DFT results

formula	symmetry	system	method	remark	result
a-InGaZnO (In:Ga:Zn = 1:3:2)	-	Ga atom (neighbours O at 1.81, 1.85, 1.87 and 1.88 Å; nearest metal Ga at 2.79 Å; 3.96 Å from the defect) at an O vacancy (charge +2; the missing O was bonded to 1 In and 2 Ga; nearest metals In at 2.2 Å, Ga at 2.4 Å, Ga at 2.8 Å, Ga at 2.9 Å and Zn at 3.0 Å)	r²SCAN ΔSCF	not checked against measurements; a learned potential made the glass; without the cell's charged background, about 0.2 eV higher per unit of positive charge	core-level Ga 2p binding-energy shift (relative to its element's mean in the defect-free film) 0.69 eV
the reaction SiH3Cl* → SiH2Cl* + H* on Ni/Si-terminated NiSi(111) precovered with 7.8 Ni per nm²	-	1.16 nm² cell	rev-vdW-DF2	this method missed its lab check on clean surfaces' barriers; the saddle is mainly another motion than the bond's breaking; it binds differently on the clean surface; the clean surface's value is doubtful	energy of the transition state less that on the clean surface, both relative to the gas -1.32 eV
H-saturated Si(111) (one H per top Si) after 7.8 nm⁻² of exchange, Cl replacing H	-	one impact of a neutral 50 eV Ar atom, impinging normally, impact parameters 1.72 Å (Cl, 2.1 Å above the top) and 1.72 Å (Si, at the top), slab 0 K, at the peak-force instant for the projectile	PBEsol on r²SCAN geometries	not checked against measurements; one trajectory, not a mean	potential energy (relative to the slab at rest and the projectile far away) 24.84 eV
one Pb atom on a free-standing octahedral (1T) SnS2 monolayer missing one S atom from its upper face	-	-	HSE06+rVV10 on r²SCAN+rVV10 geometries	the same calculation in r2SCAN+rVV10 missed its lab check	binding energy (at its deepest site, against the free atom, positive if bound) 3.39 eV; energy relative to the free atom (at the transition state for passing through) -1.34 eV; energy relative to an adatom on the pristine sheet (at its deepest site) -1.20 eV; energy relative to an adatom on the pristine sheet (at the transition state for passing through) 0.85 eV
ligand redistribution CrO2Cl2(g) + AlH(CH3)2(g) → CrH(O)2Cl(g) + Al(CH3)2Cl(g)	-	-	transition-state theory with Eckart tunneling on PW6B95-D3(BJ)//ωB97X-D3(BJ)	not checked against measurements; one step's saddle wasn't found in DFT; overstated, as the saddle lies below the reactants	log10 of the rate constant in cm³ molecule⁻¹ s⁻¹ (100 °C, high-pressure limit) -12.3; log10 of the rate constant in cm³ molecule⁻¹ s⁻¹ (200 °C, high-pressure limit) -12.8; log10 of the rate constant in cm³ molecule⁻¹ s⁻¹ (300 °C, high-pressure limit) -13.1; log10 of the rate constant in cm³ molecule⁻¹ s⁻¹ (400 °C, high-pressure limit) -13.3
HCOOH* → COOH* + H*, Ru(10-15), 2.4 Me-amd nm⁻² precoverage	-	1.69 nm² cell, Me-amd: N,N'-dimethylacetamidinate	r²SCAN+rVV10//rev-vdW-DF2	not checked against measurements	reaction energy (each species adsorbed separately) -1.21 eV
Ag atom occupying an Pd site in amorphous Pd80Si20	-	average over sites	DFT (r2SCAN)	not checked against measurements; a learned potential made the glass; only 2 sites gave a value; sites were chosen for an easy hop of the host's atom	barrier to hop into a neighbouring Pd vacancy 0.23 eV
zinc blende Al0.67Sc0.33N with P on 4.17% of the anion sites	-	stress-free, one quasi-random Al32Sc16P2N46 cell	r²SCAN+rVV10	not checked against measurements	lattice constant a 4.574 Å
reaction Rh(EtCp)(cod)* → Rh(cyclo[CH2CH2CHCHCH2CHCHCH])(EtCp)* + H* on Rh(111) precovered with 7.6 O per nm²	-	1.57 nm² cell, cod: 1,5-cyclooctadiene	r²SCAN+rVV10//rev-vdW-DF2	the same calculation in rev-vdW-DF2 missed its lab check on clean surfaces' barriers; the layer has a lower arrangement that the search missed; the layer rearranges into a higher form than its reference, and a lower one may exist; the search may have missed a lower arrangement of the layer; the slab's lower magnetic state isn't used; it binds differently on the clean surface	energy of the transition state less that on the clean surface, both relative to the gas 0.51 eV
the gas-phase dissociative ionization e⁻ + LaCl2(NiPr2) → LaCl2 + NiPr2⁺ (rearranged) + 2 e⁻	-	-	B2GP-PLYP-D3(BJ)//ωB97X-D3(BJ)	not checked against measurements	thermochemical threshold energy at 0 K 8.46 eV
Zn+Sn co-substituted rocksalt GaN (cation-site fractions: 16.7% Zn, 16.7% Sn)	-	zero pressure, one Ga32Zn8Sn8N48 SQS	HSE06 on r²SCAN+rVV10 geometries	this method missed its lab check	calculated band gap (counting any defect levels) 1.6 eV
a-C:H (36 at.% H, C96H54)	-	reaction C=C + HCl → C(Cl)-CH of one molecule with one C=C bond, at one 1.34 Å bond picked for a low transition state, with the attacked C bonded to 3 C, and the double bond's other C to 1 H and 2 C at angles of 119° and 126° to the bond	r²SCAN on r²SCAN+rVV10 geometries	not checked against measurements; the glass is a bond-switching model	energy of the molecule beside the bond before it reacts (relative to the free gas and the empty glass) 0.06 eV
cubic ordered Ga0.75Al0.25P	P-43m, no. 215	Ar_i defect, alloy with ordered site occupancies	r²SCAN with HSE06 band edges	the carriers may be the host's own; a lower state may be missing	zero phonon line (electron capture at charge +2) 1.39 eV; relaxation energy (electron capture at charge +2) 0.75 eV; mean phonon energy (electron capture at charge +2) 17 meV; lower bound on the Huang Rhys factor (electron capture at charge +2) 43.8; classical barrier to nonradiative capture (electron capture at charge +2) 0.14 eV; emission width at 300 K (electron capture at charge +2) 0.47 eV
amorphous In-Ga oxide (In:Ga = 1:5)	-	Ga atom (bonded to 5 O; to 4 O without the defect; 3.36 Å from the defect) at an O vacancy holding one H (charge -1; as H on metal; the missing O was bonded to 3 Ga; nearest metals Ga at 1.4 Å, Ga at 1.9 Å, Ga at 2.0 Å, Ga at 3.2 Å and Ga at 3.5 Å)	DFT (r2SCAN)	such values missed their lab check; a learned potential made the glass; metals trap two of the electrons, and in HSE06 such forms are almost never as stable as charge +1	quadrupole coupling C_Q of ⁷¹Ga -12.5 MHz; field-gradient asymmetry η 0.76
cubic ordered In0.75Al0.25As	P-43m, no. 215	Cd_Al defect, ordered compound, μi set to the pure elements	r²SCAN+rVV10 with HSE06 band edges	not checked against measurements	formation energy with Fermi level in mid gap 1.27 eV; most stable charge with Fermi level in mid gap -1 e
TiN(111) slab capped by a complete layer of NH in place of the next N plane	-	reacted HBr (split into Br (with no bond to the surface) and H (on N)), surface coverage 1.08 nm⁻²	r²SCAN on r²SCAN+rVV10 geometries	an idealized termination; other products may be lower	work function with the adsorbate 4.76 eV
monoclinic HfO2	-	(Y_Hf–Ti_Hf) defect complex, lowest-energy configuration for each charge state	DD-r²SCAN	the pair may not be bound; the supercell may bias an open shell's anisotropy; not checked against measurements	lowest principal value of the elastic dipole (positive if it expands the crystal) (charge -2, Fermi level at the valence band top) 4.9 eV; middle principal value of the elastic dipole (positive if it expands the crystal) (charge -2, Fermi level at the valence band top) 6.8 eV; highest principal value of the elastic dipole (positive if it expands the crystal) (charge -2, Fermi level at the valence band top) 15.9 eV
α-Al2O3	R-3c	Ga on Al's site next to interstitial Cu, charge +2, spin 1/2, about C1 symmetry, nucleus: Ga with 6 O at 1.86 to 2.17 Å, part of the defect, 3.76 Å from the atom with the most spin	r²SCAN on HSE06 geometries	the isotropic part lacks core polarization; in a test radical the isotropic part was over 25% off the all-electron value	isotropic ⁶⁹Ga hyperfine coupling a 7.05 MHz; axial ⁶⁹Ga hyperfine coupling b (A∥ = a + 2b) 1.50 MHz
substitutional P at the Σ5(210)[001] symmetric tilt grain boundary in fcc Cu	-	1 P atom per 0.14 nm² of GB, loaded normal to the GB at 0 K, lateral dimensions fixed, 30-site bicrystal, minimum width 3.6 Å, GB spacing 12 Å, strain relative to the clean bicrystal length, tension positive	DFT (PBEsol)	not fully relaxed	normal stress (at 21% strain) 7.1 GPa
a-InGaZnO (In:Ga:Zn = 3:2:1)	-	O atom (bonded to 1 In and 2 Zn; 3.81 Å from the defect) at interstitial H (charge -1; as a hydroxyl; nearest metals Ga at 2.4 Å, Ga at 2.5 Å, Zn at 2.5 Å, In at 2.7 Å and In at 2.7 Å)	DFT (r2SCAN)	such values missed their lab check; a learned potential made the glass; it may ionize in a larger cell; metals trap two of the electrons, and in HSE06 such forms are almost never as stable as charge +1	quadrupole coupling C_Q of ¹⁷O 4.68 MHz; field-gradient asymmetry η 0.49
amorphous SiO2 with 4.1 OH per nm²	-	band of the antisymmetric C-H stretch of CH3 bonded to N (the 3rd highest in wavenumber of 3 such; one mode per cell) at the reacting site before the step O-H* + (O)2Hf(NEtMe)2* → (O)3Hf(NEtMe)* + HNEtMe (earlier: Hf(NEtMe)4 binds at O-H and loses NEtMe as HNEtMe, then the grafted group loses NEtMe as HNEtMe to another O-H), 1.5 nm² cell	r²SCAN+rVV10	not checked against measurements; one small patch, and a learned potential made the glass	infrared intensity (per cell, field normal to the surface) 1.9 km/mol
ordered Hf0.5Zr0.5O2	Pc, no. 7	(Y_Hf–Ta_Hf) defect complex, polar orthorhombic phase, Hf and Zr in alternate (001) planes, charge +1, spin 1/2, about C1 symmetry, nucleus: Hf with 7 O at 2.09 to 2.28 Å, 2.12 Å from the atom with the most spin	hybrid DFT (HSE06)	a lower, rearranged state exists	net spin on the atom (in its Voronoi cell) -0.008 electrons; net p spin on the atom (in its PAW sphere) -0.001 electrons; net d spin on the atom (in its PAW sphere) -0.008 electrons
gas-phase ion-pair formation e⁻ + W(C2Me2)(CO)5 → W(CO)5⁻ + MeC≡CMe⁺ + e⁻	-	C2Me2: 2-butyne	PBE0-D3(BJ)//ωB97X-D3(BJ)	not checked against measurements	thermochemical threshold energy at 0 K 8.23 eV
the gas-phase reaction TaF5(NCMe) → TaF5 + MeCN	-	NCMe: acetonitrile	a collision-limit estimate on ωB97M(2)//PBE0-D3(BJ)	not checked against measurements	log10 of an upper bound on the high-pressure rate constant in s⁻¹ (200 °C) 6.7; log10 of an upper bound on the high-pressure rate constant in s⁻¹ (300 °C) 8.5; log10 of an upper bound on the high-pressure rate constant in s⁻¹ (400 °C) 9.8